Calculated properties

Tl3ErV2O8 in P-3m1 | HSE06 | calculated band gap: 3.96 eV